DFT results

| formula | symmetry | functional | remark | highest zone-center phonon frequency [cm-1] |
|---|---|---|---|---|
| LaYAg2 | Fm-3m | GGA-PBEsol | without LO-TO splitting | 124 |
| Co4Pt3Pd2Ni | P4/mmm | EAM (force field) | without LO-TO splitting | 252 |